Calculated properties

tetragonal Ti₂Nb₂Ni₂C (I-4m2) | r²SCAN | average Bader volume of Ti 10.2 Å3 | average Bader volume of Nb 15.0 Å3 | average Bader volume of Ni 16.6 Å3 | average Bader volume of C 11.7 Å3